DFT results

| Formula | System | Method | Mean Ca–O_carboxyl distance [Å] | Average Ca–O$_w$ bond distance [Å] | Count of donated hydrogen bonds to outer-sphere water | Hydrogen-bond number N$_{HB}$ (donor: outer waters, acceptor: solute) |
|---|---|---|---|---|---|---|
| uncharged aqueous species [Ca(C$_2$O$_4$)(H$_2$O)$_6$] | dodecahedral, singlet, ligand bound by 2 carboxyl O; ligand, in any protonation state: oxalate | B3LYP-D4/C-PCM with 12 explicit outer waters | 2.415 | 2.519 | 10 | 7 |